Simulation summary

We ran PET-OMat-S (machine-learned potential) on CuTaGe2 (space group P4/nmm) and found that its formation energy is -0.15 eV/atom. When WRu2Zn (space group P4/mmm) is calculated with r2SCAN, the formation energy is -0.12 eV/atom. We ran optB88-vdW on IrRuSi2 (space group Pmn21) and found that its formation energy is -0.56 eV/atom. When In3Na2BrCl4 (space group C2/m) is calculated with BLYP, the formation energy is -1.53 eV/atom. When FeIrTiGe (space group I-4m2) is calculated with PET-OMat-S (machine-learned potential), the formation energy is -0.51 eV/atom. We ran HSE06 on SnLa3 (space group Pm-3m) (remark: doubtful: it includes the strain energy of another functional's geometry) and found that its formation energy is -0.52 eV/atom. When ordered Sr0.5Ca0.5O (space group P4/mmm) (SL with (m, n) = (3, 3)) is calculated with r2SCAN, the formation energy is -3.10 eV/atom. When ordered Cs0.5Rb0.5LiTe (space group P4mm) is calculated with SG4, the formation energy is -1.01 eV/atom. When TaNb6Pd (space group I4/mmm) is calculated with PET-MAD-S 1.6 (machine-learned potential), the formation energy is -0.04 eV/atom. When MoW2Co (space group Ama2) is calculated with r2SCAN, the formation energy is 0.15 eV/atom. We ran vdW-DF2 on NiC2N2SeS (space group Cm) and found that its formation energy is 0.06 eV/atom. We ran HSE06 on RbLiHfF6 (space group P312) and found that its formation energy is -3.62 eV/atom. We ran PBEsol on NbLaSe4 (space group C2/c) and found that its formation energy is -1.16 eV/atom. When Lu2N (space group P-3m1) is calculated with r2SCAN+rVV10, the formation energy is -1.31 eV/atom. We ran PBEsol on ZnBe3S3Se (space group R3m) and found that its formation energy is -0.91 eV/atom. We ran HSE06+D3(BJ) on NiIrCa2 (space group R3m) and found that its formation energy is -0.08 eV/atom. We ran r2SCAN on Ta4V2N3 (space group C2/m) and found that its formation energy is -1.02 eV/atom. We ran MACE-MPA-0 (machine-learned potential) on AuLaSe2 (space group C2/m) and found that its formation energy is -1.23 eV/atom. We ran LDA on RbLiZnF6 (space group P312) (remark: doubtful: it includes the strain energy of another functional's geometry) and found that its formation energy is -2.14 eV/atom. We ran mBEEF on Ti3TaC2N2 (space group I4/mmm) and found that its formation energy is -1.31 eV/atom. When Lu4C2SbAs (space group P-6m2) is calculated with HSE06 (remark: doubtful: it includes the strain energy of another functional's geometry), the formation energy is -0.85 eV/atom. When Hf3MoAl2 (space group P-3m1) is calculated with HSE06 (remark: doubtful: it includes the strain energy of another functional's geometry), the formation energy is -0.40 eV/atom. When Ga2ZnSTe3 (space group P1) is calculated with PBEsol+D3(BJ), the formation energy is -0.39 eV/atom. When Sb3S2 (space group I4/mmm) is calculated with vdW-DF2, the formation energy is 0.13 eV/atom.